Formula, Symmetry, System, Functional, Remark, Result
Cu2CdO4, #88, "gap: HSE06, wavelength: 193, period: 100, width: 30, height: 150", an index that was given by hand, with an index that was given by hand, WGP extinction ratio at 193 nm 20.6 dB; pass-axis transmittance of the wire grid at 193 nm 37 %; index of refraction of the film at 193 nm 2.14; extinction coefficient k of the film at 193 nm 0.70
GdTeCl, #59, -, "Meep, on r2SCAN with the gap of HSE06", -, WGP extinction ratio at 193 nm 37.8 dB; pass-axis transmittance of the wire grid at 193 nm 28 %
CaV4O9, #85, -, "Meep, on r2SCAN+U with the gap of HSE06", -, WGP extinction ratio at 193 nm 6.2 dB; pass-axis transmittance of the wire grid at 193 nm 53 %
half-Heusler ScPtSb, -, -, "Meep, on r2SCAN+rVV10 with the gap of HSE06", -, WGP extinction ratio at 193 nm 25.1 dB; pass-axis transmittance of the wire grid at 193 nm 32 %
KAg3Zn2, Cmcm, -, "Meep, on r2SCAN", -, WGP extinction ratio at 193 nm 3.2 dB; pass-axis transmittance of the wire grid at 193 nm 16 %
BaCu3O4, Cmmm, -, "Meep, on r2SCAN with the gap of HSE06", -, WGP extinction ratio at 193 nm 16.2 dB; pass-axis transmittance of the wire grid at 193 nm 41 %
VTe (vanadium monotelluride), #129, -, "Meep, on r2SCAN+rVV10 with the gap of HSE06", -, WGP extinction ratio at 193 nm 16.4 dB; pass-axis transmittance of the wire grid at 193 nm 27 %
Ga2BiAs, #122, -, "Meep, on r2SCAN+rVV10", -, WGP extinction ratio at 193 nm 13.4 dB; pass-axis transmittance of the wire grid at 193 nm 31 %
CuHg2Se3, #44, -, "Meep, on r2SCAN", -, WGP extinction ratio at 193 nm 30.2 dB; pass-axis transmittance of the wire grid at 193 nm 27 %
Gd3CuO6, #2, -, "Meep, on r2SCAN+U with the gap of HSE06", -, WGP extinction ratio at 193 nm 14.2 dB; pass-axis transmittance of the wire grid at 193 nm 46 %
fcc lanthanum metal, -, -, "Meep, on r2SCAN", -, WGP extinction ratio at 193 nm -0.8 dB; pass-axis transmittance of the wire grid at 193 nm 20 %
high-temperature cubic Ni3Sn, -, -, "Meep, on r2SCAN", -, WGP extinction ratio at 193 nm 24.9 dB; pass-axis transmittance of the wire grid at 193 nm 29 %